trigonal PtRh2Ru3 in P3m1 by DFT-LDA => density of states N(E) averaged over approximately EF ± 0.2 eV 1.076 states/eV per atom
orthorhombic NiCuHf2 in Amm2 by r2SCAN meta-GGA => density of states N(E) averaged over approximately EF ± 0.2 eV 0.894 states/eV per atom, mean Fermi velocity ⟨vF⟩ 2.394 10⁵ m/s, orientationally averaged unscreened plasma frequency 2.841 eV, ρ × λ (directional average) 17.20 10⁻¹⁶ Ω m²